compound	space group	case	method	remark	result
Zn2SnO4 (zinc orthostannate)	P4122	Na substitutional on Zn, Wyckoff 4a site, 6-fold coordinated by O, mean neighbour distance 2.12 Å	hybrid DFT (HSE06)	a lower state may be missing; a charge may not be stable; not checked against measurements	zero phonon line (electron capture at charge 0) 2.78 eV; relaxation energy (electron capture at charge 0) 1.15 eV; mean phonon energy (electron capture at charge 0) 48 meV; lower bound on the Huang Rhys factor (electron capture at charge 0) 24.1; classical barrier to nonradiative capture (electron capture at charge 0) 0.58 eV; emission peak if radiative (electron capture at charge 0) 1.63 eV
antipolar orthorhombic (Pbca) Hf0.5Zr0.5O2 doped with 6.25 cat.% Ca, charge-compensated by oxygen vacancies on 3.12% of the O sites	-	epitaxial constraint: polar phase (001), biaxial strain -2%, orientation of lowest energy for this phase, 1 SQS, Hf15Zr15Ca2O62	r²SCAN+rVV10	-	mean Bader charge of Ca 1.59 e; mean Bader charge of Hf 2.72 e; mean Bader charge of Zr 2.68 e; mean Bader charge of O -1.36 e
fifth transition state in the aqueous cleavage of the Si-O bond of SiF3-OSi(OH)3 (a cluster model of SiO2) by H3PO4	-	4 further explicit waters, etchant at 1 mol/L, associative path; at this point: Si-O breaks	B3LYP-D4/C-PCM	the vibrations don't confirm a saddle	Si-O distance (bond to the leaving group) 2.802 Å; magnitude of the imaginary frequency 22 cm-1
WSi2 (tungsten disilicide)	I4/mmm	vanadium interstitial defect	RPBE on r²SCAN geometries	not checked against measurements; may not be converged with the cell's size	solution energy (against bulk V) 6.21 eV
Pt(111) with no preadsorbed species	-	band of the Mo-O stretch of O bonded to Mo (one mode per cell) at the reacting site after the step MoO2Cl2 → MoOCl2* + O*, cell covering 1.1 square nanometres	DFT (PBEsol)	the product may have lower forms	mean length of the stretching bonds 1.670 Å
amorphous indium gallium zinc oxide with an atomic ratio of In:Ga:Zn = 3:1:2	-	Ga atom (with a share of the trapped electrons; neighbours O at 1.88, 1.90 and 1.93 Å; nearest metal Zn at 2.41 Å; 2.97 Å from the defect) at interstitial H (charge -1; as a hydroxyl; nearest metals Ga at 2.3 Å, In at 2.6 Å, In at 2.8 Å, In at 2.8 Å and Ga at 3.0 Å)	LAK ΔSCF on r²SCAN geometries	not checked against measurements; a learned potential made the glass; it may ionize in a larger cell; metals trap two of the electrons, and in HSE06 such forms are almost never as stable as charge +1; without the cell's charged background, about 0.2 eV higher per unit of positive charge	core-level Ga 2p binding-energy shift (relative to its element's mean in the defect-free film) -0.83 eV
SiC (silicon carbide)	F-43m	Be substituting for Si at the Si-core Lomer edge dislocation, Burgers vector 1/2⟨110⟩, line along ⟨110⟩, glide plane (001), core structure: 5/7 ring, one defect per 12.3 Å of line	DFT (r2SCAN)	not checked against measurements; the crystal between the cell's cores is strongly sheared	transition level above the bulk valence band (0/-1, at the core) 0.84 eV; transition level above the bulk valence band (-1/-2, at the core) 1.48 eV; transition level above the bulk valence band (0/-1, in the bulk) 0.18 eV; transition level above the bulk valence band (-1/-2, in the bulk) 0.92 eV
CH3OH adsorbed on Si/Ti-terminated Ti5Si3(0001)	-	-	rev-vdW-DF2	this method missed its lab check; the program warned about an electronic state	adsorption energy (negative if bound) -1.08 eV; formation energy (against CH4(g), H2O(g) and H2(g)) 0.09 eV
polar orthorhombic HfO2 (space group 29) with cation-site Sc at 6.25% and compensating O vacancies on 1.56% of the O sublattice	-	(111) layer under equibiaxial strain of +1%, one Hf30Sc2O63 special quasi-random cell, domain-wall-free switching through Pbcm with oxygen displaced across the cation layers	HSE06 on r²SCAN+rVV10 geometries	-	calculated band gap (at the transition state) 4.95 eV
zb-Al0.75Sc0.25N:Zn,Si with Zn on 4.17% and Si on 4.17% of cation sites	-	σ = 0, single SQS configuration, Al32Sc12Si2Zn2N48	r²SCAN+rVV10	-	mean Bader charge of Al 2.48 e; mean Bader charge of Sc 1.86 e; mean Bader charge of Zn 1.05 e; mean Bader charge of Si 3.12 e; mean Bader charge of N -2.30 e
O3/α-cristobalite SiO2(101) with 4.9 Si–H nm⁻²	-	undissociated, 0.61 molecules/nm²	r²SCAN+rVV10	not checked against measurements; at best metastable, as a reacted form is lower in r2SCAN+rVV10	adsorption energy (negative if bound) -0.25 eV
ZrN(100) surface carrying 9.5 adsorbed fluorine atoms per nm², with no adsorbates beforehand	-	simulation cell with a 0.84 nm² cross-section parallel to the surface	r²SCAN+rVV10	a rebuilt layer, which a real surface needn't reach; its electronic state is in doubt	mean Bader charge before the modification (surface Zr bonded to 1 F of the added atoms) 1.99 e; mean Bader charge after the modification (surface Zr bonded to 1 F of the added atoms) 2.36 e; mean length of the intact back bonds to N before the modification (surface Zr bonded to 1 F of the added atoms) 2.268 Å; mean length of the intact back bonds to N after the modification (surface Zr bonded to 1 F of the added atoms) 2.289 Å
the gas-phase protolysis PtH2(MeCp)(CH3) + H2 → PtH3(MeCp) + CH4	-	-	transition-state theory with Eckart tunneling on r²SCAN-D4//ωB97X-D3(BJ)	the same calculation in ωB97M-V missed its lab check on rates; part of the path wasn't followed, so the barrier may be higher	log10 of the rate constant in cm³ molecule⁻¹ s⁻¹ (100 °C, high-pressure limit) -34.7; log10 of the rate constant in cm³ molecule⁻¹ s⁻¹ (200 °C, high-pressure limit) -29.8; log10 of the rate constant in cm³ molecule⁻¹ s⁻¹ (300 °C, high-pressure limit) -26.6; log10 of the rate constant in cm³ molecule⁻¹ s⁻¹ (400 °C, high-pressure limit) -24.4
non-crystalline In-Zn oxide of metal composition In:Zn = 2:1	-	H atom (neighbours In at 1.87 Å (which has 5 O), In at 1.94 Å (5 O); nearest O at 2.45 and 2.67 Å) at an O vacancy holding two H (charge +2; as one H on metal and a hydroxyl; the missing O was bonded to 4 In; nearest metals In at 1.9 Å, In at 2.0 Å, In at 2.4 Å, In at 2.6 Å and In at 3.3 Å)	DFT (r2SCAN)	such values missed their lab check, which had only other elements; a learned potential made the glass; includes a lasting rearrangement of the glass	quadrupole coupling C_Q of ²H 0.061 MHz; field-gradient asymmetry η 0.15
monoclinic zirconium dioxide	P21/c	C interstitial defect, N↑ − N↓ equivalent to 1 μB at q = +1 and 0 μB at q = 0	r²SCAN + one-dimensional multiphonon theory with HSE06 coupling	one charge is never the lowest (negative U); the host also self-traps holes; such values missed their lab check badly, and real capture can be far faster	direct multiphonon capture cross-section at 300 K (hole capture at charge 0) 1.1e-19 cm²
silicon nitride wet-etch step in which aqueous H3O⁺ breaks the Si-N bond of the model cluster Si(NH2)2(OH)-NHSiH3 by acid hydrolysis	-	1 further explicit water, etchant at 1 mol/L, associative path	DLPNO-CCSD(T)/CBS//B3LYP-D4 plus ωB97M-V/SMD solvation	this method missed its lab check; with so few waters the separated reactants lie too high, so the etchant seems too reactive	Gibbs energy of the third intermediate relative to the separated reactants (adduct, 25 °C) -77.5 kJ/mol; Gibbs energy of the fourth transition state relative to the separated reactants (Si-N breaks, 25 °C) -54.0 kJ/mol; Gibbs energy of the product complex relative to the separated reactants (25 °C) -133.8 kJ/mol